Simulation summary

When a pair made of the F interstitial and Si on the C site in 4H-CSi (4H polytype, charge 0, spin 1/2, on the hexagonal site of C, about Cs symmetry, nucleus: C with 4 Si at 1.85 to 1.91 Å, 3.19 Å from the atom with the most spin, mean of 2 alike) is calculated with HSE (remark: this charge is never the stable one), the ¹³C Fermi contact term a is 8.12 MHz, the anisotropic ¹³C HFC A$_{aniso}$ (A∥ = A$_{iso}$ + 2A_aniso) is 4.63 MHz, the net spin within the atom's Voronoi cell is 0.039 electrons, the net s-electron spin within the atom's projector augmented-wave sphere is 0.002 electrons and the p-orbital spin population in the atom's PAW sphere is 0.022 electrons.

When a pair made of substitutional Si and substitutional B in diamond (C) (charge 0, spin 1/2, about C3v symmetry, nucleus: C with 3 C at 1.52 to 1.53 Å and 1 Si at 1.73 Å, 2.9 Å from the atom with the most spin, mean of 3 alike) is calculated with PBEsol on HSE06 geometries, the ¹³C Fermi contact term a is 4.09 MHz, the anisotropic ¹³C HFC A$_{aniso}$ (A∥ = A$_{iso}$ + 2A_aniso) is 3.21 MHz and the net spin within the atom's Voronoi cell is 0.022 electrons.

We ran HSE on the C interstitial in β-Ga$_{2}$O$_{3}$ (charge +1, spin 1/2, about C1 symmetry, nucleus: C with 2 O at 1.34 to 1.40 Å and 1 Ga at 1.89 Å, part of the defect and with the most spin) (remark: this charge is never the stable one) and found that its ¹³C Fermi contact term a is 112 MHz, its anisotropic ¹³C HFC A$_{aniso}$ (A∥ = A$_{iso}$ + 2A_aniso) is 73.9 MHz, its net spin within the atom's Voronoi cell is 0.656 electrons, its net s-electron spin within the atom's projector augmented-wave sphere is 0.028 electrons and its p-orbital spin population in the atom's PAW sphere is 0.372 electrons.